First-principles data

compound  space group  case  method  remark  result
gas-phase reaction ScCl3(SMe2) → ScCl3 + Me2S  -  -  CCSD(T)//PBE0-D3(BJ)  not checked against measurements  bond dissociation enthalpy at 298 K 136.1 kJ/mol
bare W(110)  -  Hf atom (in C6H18HfN3; bonded to 3 N, and to 2 W of the surface) of the adsorbed product of the step Hf(NMe2)4 → Hf(NMe2)3* + NMe2*, coverage 0.88 per nm²  RPBE ΔSCF on r²SCAN+rVV10 geometries  its lab check passed, but had no case like this; its calibration, in a metal, may not carry over; the product may have lower forms; less sure for a transition metal in a compound  core-level Hf 4f7/2 binding energy (from the Fermi level, calibrated to one measured line) 14.79 eV
parallel bilayer of GaSe-type AlTe on InSe in AbbA CaaC stacking  -  sites lettered from the bottom, anions in capitals, strained to a common lattice  LDA  not checked against measurements  energy relative to AbbA BccB stacking 2.05 meV per unit cell; interlayer spacing between the facing atomic planes 3.090 Å; electrostatic potential step (vacuum above minus below) 195.3 mV; interlayer shear mode of rigid layers 14.3 cm-1; interlayer breathing mode of rigid layers 24.9 cm-1
a 3-atom Al cluster on α-cristobalite SiO2(101) with 4.9 F per nm²  -  unreacted with the surface  PBEsol  the same calculation in r2SCAN+rVV10 missed its lab check; rests on an intact structure that is metastable against reacting with the surface  energy of the heaped or upright form less the flat-lying form 0.07 eV
gas-phase ion-pair formation e⁻ + i-C4H10 → iPr⁺ + CH3⁻ + e⁻  -  parent molecule: isobutane  ωB97M-V//ωB97X-D3(BJ)  not checked against measurements  thermochemical threshold energy at 0 K 10.88 eV
Al$_2$O$_3$ (amorphous, 7.2 surface F per nm²)  -  surface Al atom (bonded to 2 F and O, and to 2 F of the adsorbate; level with the adsorbate-free surface's top heavy atom) beside reacted MoF6 (turned into F6MoO (with O from the slab, on Al)), coverage 0.90 per nm²  HSE06 ΔSCF on r²SCAN+rVV10 geometries  its lab check passed, but had no case like this; one small patch, and a learned potential made the glass; the surface is metastable, as it has a lower form; other products may be lower  core-level Al 2p3/2 binding-energy shift (relative to the substrate's own line) 0.64 eV
a free-standing (111) film of 5 cation layers cut from cubic (fluorite, Fm-3m) CeO2  -  with 1 H2O taken up on each face per 51 Å² cell  r²SCAN+rVV10  this method missed its lab check  surface energy (mean of both faces, relative to the crystal and free H2O at 0 K) 0.8 J/m²; energy change from the bare film (per H2O taken up, negative if favorable) -0.709 eV
In-Ga-Zn oxide (amorphous, 5:1:6 metal atomic ratio)  -  O atom (bonded to 1 Ga and 3 Zn at 1.86 to 2.27 Å), defect-free, quenched sample 1  HSE06 on r²SCAN geometries  such values missed their lab check; a learned potential made the glass  quadrupole coupling C_Q of ¹⁷O 2.86 MHz
InP  F-43m  interstitial Cu at the intrinsic stacking fault on (111), charge +1  PBEsol on rescaled r²SCAN geometries (VASP)  not checked against measurements; uncertain by about 0.005 eV from the potential step across the fault  segregation energy (on the lowest site in the fault, negative if bound, from the side of the polar fault on which the guest's energy is lower) 0.003 eV
rhodium (211) surface with adsorbed C$_2$H$_4$  -  1.07 nm² cell  rev-vdW-DF2  -  work function (6.6 per nm²) 4.27 eV; mean Bader charge per adsorbate (6.6 per nm²) -0.16 e
amorphous Si$_3$N$_4$ with 4.3×10¹⁴ cm⁻² NH$_2$ and 4.3×10¹⁴ cm⁻² NH  -  reaction [C6H4N3]* + HfCl4 → Cl* + [C6H4N3]HfCl3 at a full inhibitor layer of benzotriazole (bound by benzotriazole + NH2* → C6H4N3* + NH3; 3.4 per nm²), less one molecule per cell,, 1.16 nm² cell  r²SCAN+rVV10  an unconfirmed saddle; one patch of a glass that a learned potential made; the slab has a lower form  reacting Hf-N distance at the transition state 3.01 Å; reacting Cl-Si distance at the transition state 2.21 Å; reacting Hf-Cl distance at the transition state 2.64 Å; reacting N-Si distance at the transition state 2.63 Å
Cu$_2$O(100) with 5.6×10¹⁴ cm⁻² bridging OH (copper native oxide model)  -  reaction O-H* + TiCl4 → O-TiCl3* + HCl, 1.43 nm² cell, gas at 10 Pa  transition-state theory on HSE06-D3(BJ)//r²SCAN+rVV10  r2SCAN+rVV10 missed its lab check on sticking probabilities; includes a rearrangement of the surface; with estimated vibrations  Arrhenius activation energy of the reaction from the adsorbed state (250 °C) 0.45 eV; log10 of the rate constant of the reaction from the adsorbed state in s⁻¹ (250 °C) 8.0
P42/nmc Hf$_{0.5}$Zr$_{0.5}$O$_2$ containing 6.25 cation% La, 3.12 cation% Si and compensating vacancies on 1.56% of O sites  -  stress-free, one quasi-random Zr15Hf14La2SiO63 cell  r2SCAN  the same calculation in r2SCAN+rVV10 missed its lab check; the tetragonal cell is distorted, and is tetragonal only on average  mean static permittivity (at fixed strain) 41.3; lowest principal static permittivity (at fixed strain) 22.4; middle principal static permittivity (at fixed strain) 45.3; highest principal static permittivity (at fixed strain) 56.1
InGaZnO$_4$  P2/m  defect pair of a Zn monovacancy and a Zn monovacancy, with its cations ordered, in its lowest form at each charge  HSE06  the pair may not be bound; the supercell may bias an open shell's anisotropy; not checked against measurements  slope of the formation energy with tensile biaxial strain in the (001) plane (charge -3, Fermi level at the valence band top) -208 meV/%; slope of the formation energy with tensile strain under uniaxial stress along [100] (charge -3, Fermi level at the valence band top) -52 meV/%
single Fe atom on freestanding 1H-WS$_2$ monolayer with one S vacancy in the top S layer  -  where it lands from below  r²SCAN+rVV10  -  Bader charge of Fe 0.75 e; Hirshfeld moment of Fe 2.70 μB; net spin moment 2 μB; shortest Fe-S distance 2.24 Å; shortest Fe-W distance 2.79 Å
gas-phase silylation reaction MoO$_2$F$_2$ + SiHCl$_3$ → MoO$_2$(SiCl$_3$)F + HF  -  -  ωB97X-D3(BJ)  -  activation entropy at 298 K and 1 bar (from separated reactants, singlet path) -158.0 J/(mol K); zero-point contribution to the activation enthalpy (from separated reactants, singlet path) -5.1 kJ/mol
*Mo(C$_6$H$_6$)(CO)$_3$ + *O → *Mo(C$_6$H$_6$)(CO)$_2$ + *CO$_2$ on Mo(110)  -  -  optB88-vdW//rev-vdW-DF2  the same calculation in rev-vdW-DF2 missed its lab check  activation barrier from the separately adsorbed reactants 2.39 eV
amorphous indium-zinc oxide (5:1 In:Zn)  -  O atom (bonded to 4 In at 2.09 to 2.19 Å), defect-free, quenched sample 2  r²SCAN with semicore states  such values missed their lab check; a learned potential made the glass  quadrupole coupling C_Q of ¹⁷O 1.63 MHz
adsorbate-free Au(111) surface  -  ordered monolayer of the phosphonic acid C12H27O3P (R-PO(OH)2 → RPO3H* + ½ H2, R = dodecyl)  r²SCAN+rVV10 on rev-vdW-DF2 geometries  this kind of calculation missed its lab check; without the herringbone reconstruction  packing density with the lowest energy per molecule (out of 3.43, 3.92 and 4.58) 4.58 molecules/nm²
In-Ga-Zn oxide (amorphous, 10:1:1 metal atomic ratio)  -  O atom (bonded to 3 In; 1.95 Å from the defect) at interstitial H (charge +1; as a hydroxyl; nearest metals In at 2.5 Å, In at 2.7 Å, Zn at 2.7 Å, In at 2.9 Å and In at 3.1 Å)  LAK on r²SCAN geometries  such values missed their lab check; a learned potential made the glass  quadrupole coupling C_Q of ¹⁷O 2.77 MHz
a free-standing (11-20) film of 10 cation layers cut from wurtzite (P63mc) ZnO  -  with 1 × (O added as a peroxide) on each face per 29 Å² cell  one-shot HSE06 on r²SCAN+rVV10 orbitals and geometries  not checked against measurements; the k-mesh can miss a band edge  electron affinity (from the bulk band edge, mean of both faces) 5.17 eV
4H-SiC  P6$_3$mc  defect pair of a substitutional F impurity at the C site and a substitutional P impurity at the C site, in its lowest form at each charge  DD-r²SCAN  not checked against measurements  relaxation volume (charge 0) 17.1 Å³; slope of the formation energy with tensile biaxial strain in the (001) plane (charge 0) -173 meV/%; slope of the formation energy with tensile strain under uniaxial stress along [100] (charge 0, minimum over orientations) -185 meV/%; slope of the formation energy with tensile strain under uniaxial stress along [100] (charge 0, maximum over orientations) 5 meV/%
the reaction Cu(hfac)* → Cu* + hfac* on Al-terminated θ-CuAl2(001)  -  hfac: hexafluoroacetylacetonate  rev-vdW-DF2  this method missed its lab check; the surface itself rearranges; an earlier saddle may be higher  activation barrier from the adsorbed reactant 0.31 eV
InP (F-43m) at a substitutional Si doping level of 3.1×10²⁰ cm⁻³ (P-site dopant fraction x = 1.56%)  -  periodic array of neutral dopants, at the undoped r2SCAN+rVV10 lattice, no spin-orbit coupling  LAK on r²SCAN geometries  not checked against measurements; the mass is rough, as the band is strongly mixed  band velocity relative to the undoped band's (corrected for the array's band folding, at the Fermi surface) 0.87
a free-standing (010) film of 6 cation layers cut from monoclinic (P21/c) ZrO2  -  with 1 × (O added as a peroxide) on each face per 27 Å² cell  r²SCAN+rVV10  the same calculation in HSE06 missed its lab check; the k-mesh can miss a band edge  ionisation energy (from the bulk band edge, mean of both faces) 8.10 eV
the reaction Mo((CH3)3CNH)((CH3)3CN)(NH2)* → Mo((CH3)3CN)(NH2)* + (CH3)3CNH* on Mo/N-terminated β-Mo2N(001)  -  -  harmonic transition-state theory on r²SCAN+rVV10//rev-vdW-DF2  the same calculation in rev-vdW-DF2 missed its lab check on barriers; the program warned about an electronic state  log10 of the forward rate constant in s⁻¹ (200 °C) 6.5; log10 of the forward rate constant in s⁻¹ (300 °C) 7.8; log10 of the forward rate constant in s⁻¹ (400 °C) 8.7; log10 of the backward rate constant in s⁻¹ (300 °C, per site at unit coverages) 6.3
interfacial Cu in the Rh(111)/Si$_3$N$_4$(0001) coincidence interface (beta polymorph of Si$_3$N$_4$)  -  one solute atom per 1.56 nm², matched at 25:3 surface cells, rotated by 30°, Si3N4 strained by 2% and 2%  r2SCAN  not checked against measurements; an idealized interface, with no sites tried inside the Si3N4  segregation energy from a substitutional site in bulk Rh (negative if bound) (most stable site) -0.51 eV
Si  -  substitutional Cl, charge +1, no free-carrier scattering, 1e20 defects/cm³, 300 K, relaxation-time approximation  r²SCAN + T-matrix and Boltzmann transport  this method missed its lab check on dopants that give free carriers; rough, as its electronic state depends on the k-points; rough, as an atom is too loosely held to be harmonic; its structure depends on the supercell's size  phonon frequency (below which 50% of the heat is carried) 1.5 THz; phonon mean free path (below which 50% of the heat is carried) 450 nm
rupture of the silicon–oxygen bond of the low-k organosilicate model compound Si(CH$_3$)(OH)$_2$-OSiH$_3$ by H$_2$SO$_4$ in an aqueous medium  -  3 further explicit waters, etchant at 1 mol/L, its parts already together, associative path  ωB97M-V/C-PCM//B3LYP-D4  this method missed its lab check  Gibbs energy barrier at 25 °C (largest rise from the reactants or any minimum reached first) 70.6 kJ/mol; log10 of the Eyring rate per bond in s⁻¹ (25 °C, 1 mol/L of preassociated etchant) 0.4
the reaction CH2OH* → CHOH* + H* on Ru(10-11)  -  -  r²SCAN+rVV10//rev-vdW-DF2  the same calculation in rev-vdW-DF2 missed its lab check  activation barrier from the adsorbed reactant 0.34 eV
gaseous YCl(SMe)  -  name: chloro(methanethiolato)yttrium  ωB97M-V//ωB97X-D3(BJ)  not checked against measurements  adiabatic electron affinity 1.36 eV
gas-phase elimination of atomic hydrogen from NH$_2$⁺ yielding NH⁺  -  -  ωB97M-V//ωB97X-D3(BJ)  not checked against measurements; a ground state's spin is unsure  dissociation energy at 0 K 6.29 eV